BEEF-vdW predicts that the (101) ordered NbW₀.₂Mo₀.₈ surface [P4/mmm] (12.5 Å thick film) (remark: doubtful) has an electronic density of states near the Fermi level (within about 0.2 eV) of 0.929 states/eV per atom.
DFT (r2SCAN) predicts that the (100) Ti₂TaNbN₄ surface [I4/mmm] (6.5 Å thick film) has an electronic density of states near the Fermi level (within about 0.2 eV) of 0.482 states/eV per atom.
DFT-PBEsol predicts that the (001) ZrPd₂Cu surface [Pmmn] (9.7 Å thick film) has an electronic density of states near the Fermi level (within about 0.2 eV) of 0.566 states/eV per atom.
r²SCAN+D3(BJ) gives the (100) PdIn₂ surface [I4/mcm] (9.8 Å thick film) an electronic density of states near the Fermi level (within about 0.2 eV) of 0.363 states/eV per atom.
DFT (r2SCAN) predicts that the (100) surface of YMnFeSi2 [I-4m2] (7.7 Å film) has an electronic density of states near the Fermi level (within about 0.2 eV) of 0.504 states/eV per atom, a spin polarization P close to the Fermi level of -3.00 % and a largest atomic spin magnetic moment of 3.447 Bohr magnetons.
DFT-PBEsol gives the (101) Ca₂MgCu₄ surface [I4/mcm] (6.0 Å thick film) (remark: doubtful) an electronic density of states near the Fermi level (within about 0.2 eV) of 0.405 states/eV per atom.
DFT (r2SCAN) predicts that the (110) B2 ThSe surface (15.3 Å thick film) has an electronic density of states near the Fermi level (within about 0.2 eV) of 0.931 states/eV per atom.
HSEsol predicts that the (101) Y₅PdIn₄ surface [P4/mmm] (6.9 Å thick film) has an electronic density of states near the Fermi level (within about 0.2 eV) of 0.562 states/eV per atom.
r²SCAN+D4 gives the (101̄1) Sr₄In₂Ga surface [R3̄m] (4.8 Å thick film) an electronic density of states near the Fermi level (within about 0.2 eV) of 1.486 states/eV per atom.
DFT-PBEsol predicts that the (110) Hf₄FeSi surface [P4/mcc] (9.0 Å thick film) has an electronic density of states near the Fermi level (within about 0.2 eV) of 1.013 states/eV per atom.
rev-vdW-DF2 predicts that ScZrGa4 [Imm2] has an electronic density of states near the Fermi level (within about 0.2 eV) of 0.419 states/eV per atom.
MS-PBEl predicts that the (001) Pt₃Sn₄ surface [C2/m] (10.8 Å thick film) has an electronic density of states near the Fermi level (within about 0.2 eV) of 0.498 states/eV per atom.
DFT (r2SCAN) predicts that MgVGe [P4/nmm] has an electronic density of states near the Fermi level (within about 0.2 eV) of 0.518 states/eV per atom.
HISS predicts that the (110) CsCl-type CaPd surface [Pm3̄m] (7.4 Å thick film) (remark: doubtful) has an electronic density of states near the Fermi level (within about 0.2 eV) of 0.363 states/eV per atom.
DFT-PBEsol gives the (100) Ti₃GaC surface [P4/mbm] (11.6 Å thick film) an electronic density of states near the Fermi level (within about 0.2 eV) of 0.850 states/eV per atom.
DFT (LDA) gives the (10-10) surface of Y3PdIn2Al3 [P-62m] (6.2 Å film) an electronic density of states near the Fermi level (within about 0.2 eV) of 0.983 states/eV per atom.